First-principles data

We ran PBEsol, on the structure from r2SCAN+U, of the electrons alone, at long wavelengths on Ba2O9V3 in P2_1 and found that its n (PBEsol) is 2.070 and its optical birefringence from the PBEsol functional is 0.125.